Relaxed structures from a DFT study of the reaction O-Si(OEt)3* + OH → O-Si(OEt)2(OCHMe)* + H2O (hydrogen abstraction by a radical; following O-H* + Si(OEt)4 → O-Si(OEt)3* + EtOH; the grafted Si is bonded to one O of the surface) on α-cristobalite SiO2(101) with 4.9 single silanols per nm²

They can include metastable forms, forms that only their symmetry keeps from distorting, and reference structures, such as a clean host or a free molecule. Many lattices were held, and may come from another functional. Learned potentials proposed many of the starting structures, and made any amorphous part.

A slab (6 C, 31 H, 68 O and 33 Si atoms, net moment 1 μB), relaxed in r2SCAN+rVV10 with the first 40 atoms held:
138
Lattice="12.8567 0 0 -2.0524 12.6918 0 0 0 27.5" pbc="T T F"
H 7.08 2.814 6
H 3.353 5.987 6
H -0.375 9.16 6
H 8.755 12.333 6
H 1.73 0.184 6.474
H 10.859 3.357 6.474
H 7.132 6.53 6.474
H 3.405 9.703 6.474
O 5.86 1.102 7.332
O 2.133 4.275 7.332
O 11.262 7.448 7.332
O 7.535 10.621 7.332
Si 6.589 2.542 7.355
Si 2.862 5.715 7.355
Si -0.866 8.888 7.355
Si 8.264 12.061 7.355
Si 2.254 0.294 7.843
O 9.266 0.518 7.774
Si 11.383 3.467 7.843
O 5.539 3.691 7.774
Si 7.656 6.64 7.843
O 1.812 6.864 7.774
Si 3.929 9.813 7.843
O 10.942 10.037 7.774
O 0 2.816 7.898
O 9.129 5.989 7.898
O 5.402 9.162 7.898
O 1.675 12.335 7.898
Si 5.232 0.017 8.345
O 2.383 1.84 8.29
Si 1.505 3.19 8.345
O 11.512 5.013 8.29
Si 10.634 6.363 8.345
O 7.785 8.186 8.29
Si 6.907 9.536 8.345
O 4.058 11.358 8.29
O 7.806 2.577 8.414
O 4.078 5.75 8.414
O 0.351 8.923 8.414
O 9.48 12.096 8.414
Si 9.102 1.721 8.844
Si 5.38 4.892 8.848
O 10.41 2.67 8.866
O 6.679 5.851 8.865
Si 1.65 8.064 8.857
O 2.953 9.02 8.868
Si 10.774 11.241 8.855
O -0.768 12.182 8.868
O 1.568 3.809 9.832
O 10.685 7.011 9.819
O 6.929 10.173 9.828
O 5.26 0.613 9.851
O 8.852 1.149 10.326
O 5.205 4.289 10.335
O 1.459 7.493 10.362
O 10.514 10.717 10.363
O 0.174 2.065 11.211
O 9.255 5.298 11.191
O 5.48 8.502 11.234
Si 4.644 0.353 11.32
Si 0.919 3.501 11.274
Si 10.035 6.716 11.259
Si 6.282 9.911 11.28
O 1.786 11.632 11.289
O -0.131 4.687 11.599
O 9.005 7.904 11.619
O 3.639 1.561 11.693
O 5.282 11.116 11.658
Si 9.422 1.335 11.826
O 10.885 0.67 11.915
Si 5.718 4.51 11.854
Si 1.932 7.644 11.904
Si 11.025 10.861 11.891
O -0.359 10.204 11.982
O 7.19 3.894 12.09
O 3.422 7.065 12.126
O 9.586 2.895 12.226
O 5.829 6.081 12.203
Si 8.739 4.263 12.334
Si 1.16 10.581 12.343
Si 12.38 1.101 12.353
O 2.072 3.537 12.411
O 11.199 6.705 12.381
Si 4.974 7.441 12.354
O 1.994 9.201 12.352
O 7.454 9.885 12.392
O -1.7 12.392 12.408
O 5.792 0.329 12.46
Si -0.361 5.804 12.747
O 8.399 0.596 12.825
Si 3.421 2.731 12.795
O 4.68 3.747 12.824
O 0.914 6.803 12.845
Si 8.764 9.021 12.764
Si 5.119 12.238 12.822
O 10.031 10.026 12.863
O 12.381 1.934 13.733
O 8.953 4.964 13.795
O 5.172 8.068 13.84
O 1.214 11.26 13.812
H 9.858 4.915 14.142
O -0.713 5.052 14.148
H 6.083 8.231 14.121
H -0.517 4.101 14.17
O 8.436 8.288 14.183
O 3.189 2.12 14.279
H 8.682 7.356 14.251
O 5.108 11.617 14.306
H 3.786 1.416 14.617
H 0.031 1.655 14.553
H 4.461 10.955 14.6
H 2.988 8.278 15.013
H -1.049 11.098 15.059
H 6.636 1.569 15.194
Si 1.798 11.289 15.308
H 1.809 1.742 15.362
O 4.424 0.104 15.522
O 3.02 10.263 15.572
O 0.981 1.472 15.81
H 5.373 2.577 15.936
C 2.897 8.863 15.93
H 1.091 0.524 16.014
C 6.074 1.757 16.111
C -0.75 11.114 16.107
O 0.59 10.917 16.349
H 1.908 8.699 16.368
H 4.97 8.735 16.467
C 5.356 0.507 16.557
H 4.01 12.381 16.722
H 6.779 2.069 16.885
C 3.993 8.517 16.904
H 10.17 10.966 16.951
H 3.954 7.451 17.14
H 11.189 9.553 17.247
C -1.665 10.651 17.169
H 4.785 0.678 17.476
H 3.886 9.084 17.832
H -1.37 11.045 18.146

A slab (6 C, 29 H, 67 O and 33 Si atoms, net moment 1 μB), relaxed in r2SCAN+rVV10 with the first 40 atoms held:
135
Lattice="12.8567 0 0 -2.0524 12.6918 0 0 0 27.5" pbc="T T F"
H 7.08 2.814 6
H 3.353 5.987 6
H -0.375 9.16 6
H 8.755 12.333 6
H 1.73 0.184 6.474
H 10.859 3.357 6.474
H 7.132 6.53 6.474
H 3.405 9.703 6.474
O 5.86 1.102 7.332
O 2.133 4.275 7.332
O 11.262 7.448 7.332
O 7.535 10.621 7.332
Si 6.589 2.542 7.355
Si 2.862 5.715 7.355
Si -0.866 8.888 7.355
Si 8.264 12.061 7.355
Si 2.254 0.294 7.843
O 9.266 0.518 7.774
Si 11.383 3.467 7.843
O 5.539 3.691 7.774
Si 7.656 6.64 7.843
O 1.812 6.864 7.774
Si 3.929 9.813 7.843
O 10.942 10.037 7.774
O 0 2.816 7.898
O 9.129 5.989 7.898
O 5.402 9.162 7.898
O 1.675 12.335 7.898
Si 5.232 0.017 8.345
O 2.383 1.84 8.29
Si 1.505 3.19 8.345
O 11.512 5.013 8.29
Si 10.634 6.363 8.345
O 7.785 8.186 8.29
Si 6.907 9.536 8.345
O 4.058 11.358 8.29
O 7.806 2.577 8.414
O 4.078 5.75 8.414
O 0.351 8.923 8.414
O 9.48 12.096 8.414
Si 10.774 11.238 8.849
Si 9.11 1.721 8.851
O 10.409 2.68 8.863
Si 5.377 4.89 8.854
O 6.679 5.847 8.865
Si 1.65 8.065 8.855
O 2.953 9.02 8.867
O -0.773 12.186 8.868
O 5.252 0.629 9.845
O 1.527 3.845 9.813
O 10.679 7.013 9.818
O 6.915 10.17 9.83
O 5.188 4.295 10.345
O 10.513 10.663 10.334
O 8.954 1.15 10.352
O 1.457 7.5 10.36
O 0.145 2.124 11.24
O 9.207 5.337 11.193
Si 9.999 6.748 11.25
Si 4.615 0.379 11.308
Si 0.882 3.567 11.259
O 5.47 8.519 11.265
Si 6.267 9.933 11.287
O 1.755 11.659 11.262
O -0.169 4.747 11.603
O 8.974 7.945 11.587
O 3.606 1.591 11.669
O 5.274 11.147 11.653
Si 9.44 1.38 11.882
Si 5.679 4.51 11.875
Si 1.928 7.677 11.9
Si 11.041 10.828 11.852
O -0.349 10.163 11.959
O 10.91 0.767 12.149
O 7.158 3.906 12.109
O 3.404 7.073 12.134
O 9.563 2.951 12.247
O 5.793 6.081 12.222
Si 8.698 4.307 12.344
O 2.023 9.236 12.331
Si 1.157 10.599 12.326
O -1.651 12.38 12.269
O 5.764 0.356 12.445
Si 12.469 1.096 12.385
O 2.061 3.628 12.357
O 11.151 6.75 12.388
Si 4.954 7.451 12.374
O 7.444 9.926 12.396
Si -0.393 5.874 12.745
O 8.371 0.636 12.823
Si 3.357 2.752 12.779
O 4.649 3.73 12.848
O 0.884 6.867 12.84
Si 8.752 9.05 12.75
O 10.028 10.044 12.842
Si 5.094 12.272 12.815
O -0.12 1.771 13.846
O 8.909 5.025 13.799
O 1.202 11.296 13.78
O 5.143 8.07 13.864
H 0.812 1.805 14.122
H 6.05 8.255 14.145
O 2.925 2.135 14.211
H 9.809 4.967 14.153
O -0.752 5.157 14.166
H 8.669 7.369 14.223
O 8.436 8.305 14.163
H -0.382 4.28 14.327
O 5.075 11.657 14.3
H 4.386 11.052 14.626
H 3.478 1.452 14.655
H 6.354 1.796 14.973
H 2.948 8.417 15.059
Si 1.712 11.37 15.305
O 4.284 0.211 15.494
H 11.192 9.391 15.465
H -1.04 12.14 15.457
O 2.973 10.403 15.621
C 5.887 1.948 15.949
H 5.138 2.738 15.858
C 2.897 9.001 15.981
C -0.839 11.27 16.079
C 11.056 10.165 16.238
H 10.03 10.526 16.152
O 0.488 10.949 16.288
H 4.998 8.924 16.406
C 5.275 0.664 16.451
H 1.936 8.818 16.471
H 6.657 2.285 16.647
H 3.982 12.578 16.555
C 4.053 8.675 16.891
H 4.057 7.605 17.116
H 11.18 9.672 17.209
H 4.776 0.807 17.415
H 3.981 9.23 17.829

A slab (6 C, 29 H, 67 O and 33 Si atoms, net moment 1 μB), relaxed in r2SCAN+rVV10 with the first 40 atoms held:
135
Lattice="12.8567 0 0 -2.0524 12.6918 0 0 0 27.5" pbc="T T F"
H 7.08 2.814 6
H 3.353 5.987 6
H -0.375 9.16 6
H 8.755 12.333 6
H 1.73 0.184 6.474
H 10.859 3.357 6.474
H 7.132 6.53 6.474
H 3.405 9.703 6.474
O 5.86 1.102 7.332
O 2.133 4.275 7.332
O 11.262 7.448 7.332
O 7.535 10.621 7.332
Si 6.589 2.542 7.355
Si 2.862 5.715 7.355
Si -0.866 8.888 7.355
Si 8.264 12.061 7.355
Si 2.254 0.294 7.843
O 9.266 0.518 7.774
Si 11.383 3.467 7.843
O 5.539 3.691 7.774
Si 7.656 6.64 7.843
O 1.812 6.864 7.774
Si 3.929 9.813 7.843
O 10.942 10.037 7.774
O 0 2.816 7.898
O 9.129 5.989 7.898
O 5.402 9.162 7.898
O 1.675 12.335 7.898
Si 5.232 0.017 8.345
O 2.383 1.84 8.29
Si 1.505 3.19 8.345
O 11.512 5.013 8.29
Si 10.634 6.363 8.345
O 7.785 8.186 8.29
Si 6.907 9.536 8.345
O 4.058 11.358 8.29
O 7.806 2.577 8.414
O 4.078 5.75 8.414
O 0.351 8.923 8.414
O 9.48 12.096 8.414
Si 9.108 1.72 8.854
O 10.409 2.678 8.866
Si 5.378 4.892 8.856
O 6.681 5.848 8.866
Si 1.651 8.065 8.851
O 2.953 9.022 8.867
Si 10.777 11.238 8.853
O -0.773 12.19 8.867
O 5.223 0.638 9.843
O 1.517 3.853 9.808
O 10.666 7.007 9.822
O 6.942 10.175 9.823
O 1.46 7.477 10.345
O 10.551 10.664 10.345
O 8.934 1.151 10.356
O 5.192 4.327 10.36
O 0.127 2.142 11.234
O 9.208 5.326 11.216
O 5.453 8.515 11.215
Si 4.595 0.414 11.317
Si 0.863 3.586 11.252
Si 9.986 6.747 11.255
Si 6.256 9.924 11.254
O 1.732 11.698 11.308
O -0.196 4.762 11.589
O 8.952 7.941 11.586
O 5.247 11.138 11.581
O 3.601 1.63 11.697
Si 9.418 1.361 11.89
Si 5.671 4.543 11.895
Si 1.925 7.679 11.882
Si 11.046 10.846 11.877
O 10.896 0.765 12.138
O 7.142 3.93 12.142
O 3.402 7.082 12.141
O -0.345 10.193 12.054
O 9.522 2.927 12.277
O 2.044 3.671 12.343
O 5.796 6.114 12.264
O 2.032 9.242 12.271
O -1.661 12.405 12.269
O 5.782 0.404 12.417
Si 12.452 1.114 12.381
Si 8.69 4.305 12.371
O 11.137 6.766 12.394
Si 4.946 7.481 12.362
O 7.404 9.922 12.394
Si 1.18 10.61 12.372
Si -0.403 5.888 12.737
Si 8.727 9.059 12.738
O 8.367 0.575 12.83
Si 3.333 2.802 12.797
O 0.875 6.878 12.819
O 9.995 10.057 12.825
Si 5.063 12.242 12.757
O 4.628 3.778 12.862
O -0.163 1.808 13.835
O 8.92 5.017 13.824
O 5.161 8.192 13.819
O 1.37 11.22 13.842
H 0.743 1.757 14.186
O 2.883 2.228 14.232
H 9.827 4.969 14.162
O -0.745 5.173 14.161
H 6.071 8.174 14.154
O 8.395 8.326 14.157
H 4.95 10.535 14.186
O 4.889 11.499 14.19
H -0.364 4.3 14.32
H 8.708 7.418 14.264
H 3.43 1.6 14.762
H 6.241 1.711 14.781
H 2.975 9.443 14.909
H 0.828 8.226 15.254
Si 1.275 11.643 15.396
H 9.922 12.442 15.401
H -1.006 10.031 15.455
C -1.293 11.081 15.502
O 4.097 0.367 15.628
H 9.483 10.73 15.613
H 2.204 7.201 15.671
C 5.998 1.82 15.841
O -0.282 11.983 15.754
C 2.574 9.302 15.918
C 10.205 11.502 15.889
H 5.361 2.701 15.956
C 1.657 8.104 15.957
O 1.877 10.485 16.339
H 3.907 12.398 16.26
C 5.318 0.582 16.371
H 6.928 1.995 16.387
H 3.419 9.175 16.601
H 1.245 7.964 16.959
H 10.125 11.669 16.975
H 5.051 0.697 17.426

A slab (6 C, 29 H, 67 O and 33 Si atoms, net moment 1 μB), relaxed in r2SCAN+rVV10 with the first 40 atoms held:
135
Lattice="12.8567 0 0 -2.0524 12.6918 0 0 0 27.5" pbc="T T F"
H 7.08 2.814 6
H 3.353 5.987 6
H -0.375 9.16 6
H 8.755 12.333 6
H 1.73 0.184 6.474
H 10.859 3.357 6.474
H 7.132 6.53 6.474
H 3.405 9.703 6.474
O 5.86 1.102 7.332
O 2.133 4.275 7.332
O 11.262 7.448 7.332
O 7.535 10.621 7.332
Si 6.589 2.542 7.355
Si 2.862 5.715 7.355
Si -0.866 8.888 7.355
Si 8.264 12.061 7.355
Si 2.254 0.294 7.843
O 9.266 0.518 7.774
Si 11.383 3.467 7.843
O 5.539 3.691 7.774
Si 7.656 6.64 7.843
O 1.812 6.864 7.774
Si 3.929 9.813 7.843
O 10.942 10.037 7.774
O 0 2.816 7.898
O 9.129 5.989 7.898
O 5.402 9.162 7.898
O 1.675 12.335 7.898
Si 5.232 0.017 8.345
O 2.383 1.84 8.29
Si 1.505 3.19 8.345
O 11.512 5.013 8.29
Si 10.634 6.363 8.345
O 7.785 8.186 8.29
Si 6.907 9.536 8.345
O 4.058 11.358 8.29
O 7.806 2.577 8.414
O 4.078 5.75 8.414
O 0.351 8.923 8.414
O 9.48 12.096 8.414
Si 10.776 11.238 8.847
Si 9.11 1.721 8.852
O 10.409 2.68 8.865
Si 5.378 4.89 8.854
O 6.679 5.848 8.866
Si 1.65 8.065 8.853
O 2.953 9.021 8.868
O -0.773 12.187 8.869
O 5.232 0.624 9.848
O 1.52 3.853 9.809
O 10.68 7.014 9.818
O 6.917 10.176 9.829
O 5.194 4.293 10.345
O 10.527 10.657 10.332
O 8.955 1.151 10.355
O 1.456 7.486 10.35
O 0.165 2.128 11.249
O 9.219 5.332 11.197
Si 4.614 0.399 11.326
Si 0.885 3.581 11.259
Si 10.002 6.748 11.25
O 5.467 8.523 11.252
Si 6.266 9.933 11.284
O 1.752 11.682 11.332
O -0.178 4.748 11.61
O 8.973 7.942 11.585
O 3.612 1.614 11.691
O 5.27 11.145 11.658
Si 11.053 10.825 11.849
Si 9.452 1.376 11.883
Si 5.692 4.516 11.872
Si 1.937 7.666 11.886
O -0.341 10.16 11.989
O 10.924 0.763 12.137
O 7.168 3.905 12.111
O 3.412 7.058 12.117
O 5.816 6.09 12.207
O 9.571 2.945 12.255
O 2.072 3.668 12.344
Si 8.709 4.304 12.348
O 2.041 9.228 12.3
O -1.638 12.379 12.262
O 5.79 0.392 12.435
Si 12.482 1.096 12.385
O 11.153 6.76 12.389
Si 4.958 7.448 12.359
O 7.44 9.92 12.397
Si 1.169 10.585 12.364
Si -0.391 5.884 12.747
Si 8.754 9.051 12.746
O 8.393 0.622 12.832
Si 3.358 2.789 12.787
O 0.89 6.869 12.832
O 10.027 10.05 12.835
Si 5.098 12.28 12.811
O 4.66 3.754 12.855
O 8.921 5.023 13.802
O 5.146 8.07 13.849
O -0.122 1.756 13.852
O 1.246 11.185 13.853
H 9.825 4.976 14.15
H 6.056 8.247 14.126
H 0.802 1.776 14.156
O 2.908 2.202 14.221
O -0.751 5.185 14.175
H 8.678 7.37 14.218
O 8.451 8.308 14.165
O 5.049 11.665 14.301
H -0.343 4.332 14.368
H 4.435 10.949 14.545
H 3.473 1.549 14.701
H -1.725 11.492 14.839
H 2.989 9.157 14.872
H 6.41 1.759 14.975
H -0.491 9.314 14.981
Si 1.344 11.606 15.404
O 4.245 0.305 15.465
H 10.748 9.167 15.664
C -1.136 9.649 15.8
C 3.184 9.719 15.784
C -1.316 11.151 15.795
H 5.248 2.755 15.874
C 5.95 1.921 15.953
O -0.101 11.875 16.049
H 4.95 8.688 16.341
O 2.136 10.465 16.267
C 5.259 0.668 16.429
H 3.915 12.533 16.512
H 10.845 11.458 16.58
H 6.736 2.2 16.659
H -0.703 9.309 16.744
C 4.131 9.232 16.809
H 4.775 0.821 17.4
H 4.539 10.062 17.397
H 3.633 8.554 17.519

A slab (6 C, 29 H, 67 O and 33 Si atoms, net moment 1 μB), relaxed in r2SCAN+rVV10 with the first 40 atoms held:
135
Lattice="12.8567 0 0 -2.0524 12.6918 0 0 0 27.5" pbc="T T F"
H 7.08 2.814 6
H 3.353 5.987 6
H -0.375 9.16 6
H 8.755 12.333 6
H 1.73 0.184 6.474
H 10.859 3.357 6.474
H 7.132 6.53 6.474
H 3.405 9.703 6.474
O 5.86 1.102 7.332
O 2.133 4.275 7.332
O 11.262 7.448 7.332
O 7.535 10.621 7.332
Si 6.589 2.542 7.355
Si 2.862 5.715 7.355
Si -0.866 8.888 7.355
Si 8.264 12.061 7.355
Si 2.254 0.294 7.843
O 9.266 0.518 7.774
Si 11.383 3.467 7.843
O 5.539 3.691 7.774
Si 7.656 6.64 7.843
O 1.812 6.864 7.774
Si 3.929 9.813 7.843
O 10.942 10.037 7.774
O 0 2.816 7.898
O 9.129 5.989 7.898
O 5.402 9.162 7.898
O 1.675 12.335 7.898
Si 5.232 0.017 8.345
O 2.383 1.84 8.29
Si 1.505 3.19 8.345
O 11.512 5.013 8.29
Si 10.634 6.363 8.345
O 7.785 8.186 8.29
Si 6.907 9.536 8.345
O 4.058 11.358 8.29
O 7.806 2.577 8.414
O 4.078 5.75 8.414
O 0.351 8.923 8.414
O 9.48 12.096 8.414
Si 10.773 11.238 8.848
Si 9.11 1.721 8.851
O 10.409 2.68 8.865
Si 5.378 4.89 8.854
O 6.68 5.848 8.866
Si 1.651 8.066 8.855
O 2.954 9.021 8.867
O -0.772 12.185 8.869
O 5.252 0.629 9.845
O 1.531 3.845 9.814
O 10.679 7.012 9.82
O 6.919 10.171 9.829
O 5.192 4.295 10.346
O 10.501 10.668 10.334
O 8.953 1.15 10.352
O 1.461 7.499 10.359
O 0.165 2.112 11.236
O 9.218 5.33 11.2
Si 4.625 0.378 11.313
Si 0.892 3.561 11.26
Si 10.007 6.743 11.255
O 5.488 8.515 11.272
Si 6.279 9.931 11.288
O 1.769 11.658 11.275
O -0.166 4.732 11.61
O 8.984 7.939 11.6
O 3.614 1.587 11.678
O 5.28 11.141 11.653
Si 11.045 10.822 11.846
Si 9.449 1.372 11.879
Si 5.689 4.508 11.874
Si 1.937 7.673 11.898
O -0.344 10.156 11.926
O 10.92 0.757 12.131
O 7.166 3.9 12.108
O 3.415 7.075 12.132
O 5.803 6.077 12.227
O 9.572 2.941 12.252
Si 8.708 4.299 12.348
O 2.025 9.232 12.333
Si 1.154 10.592 12.322
O -1.641 12.372 12.276
O 5.78 0.357 12.443
Si 12.477 1.088 12.379
O 2.071 3.628 12.358
O 11.163 6.742 12.388
Si 4.965 7.449 12.38
O 7.461 9.933 12.392
Si -0.382 5.866 12.747
O 8.387 0.623 12.826
Si 3.366 2.753 12.782
O 4.659 3.729 12.849
O 0.896 6.856 12.836
Si 8.761 9.051 12.758
O 10.044 10.038 12.848
Si 5.104 12.266 12.816
O -0.131 1.772 13.838
O 8.916 5.01 13.806
O 1.159 11.274 13.784
O 5.149 8.066 13.871
H 0.79 1.774 14.15
O 2.941 2.141 14.217
H 9.82 4.968 14.151
O -0.733 5.155 14.172
H 8.681 7.386 14.249
H 6.055 8.249 14.156
O 8.425 8.314 14.17
H -0.379 4.268 14.316
O 5.083 11.647 14.3
H 3.505 1.455 14.643
H 4.403 11.028 14.613
H 6.486 1.778 15
H 2.889 8.409 14.969
H -1.068 11.739 15.099
Si 1.726 11.395 15.286
O 4.369 0.215 15.404
O 2.942 10.372 15.6
H 5.204 2.739 15.765
C 5.944 1.953 15.932
C 2.776 8.963 15.903
C -0.773 11.573 16.133
H 1.766 8.805 16.295
O 0.51 11.094 16.328
C 5.294 0.681 16.416
H 4.823 8.762 16.511
H 3.988 12.592 16.586
H 6.657 2.308 16.681
C 3.825 8.555 16.903
H 10.139 11.669 16.955
H 3.752 7.482 17.097
C -1.747 11.227 17.184
H 4.732 0.845 17.342
H 10.975 10.137 17.27
H 3.695 9.091 17.846
H -1.42 11.587 18.165
